{"formula": "Sn at the Σ5 (310)[001] symmetric tilt grain boundary in bcc W", "case": "most stable site, one solute atom per 0.79 nm²", "xc": "r²SCAN", "minimum Sn-W distance from the solute [Å]": 2.72, "Bader charge of solute Sn [e]": -0.05, "Voronoi volume VV of solute Sn [Å³]": 18.9}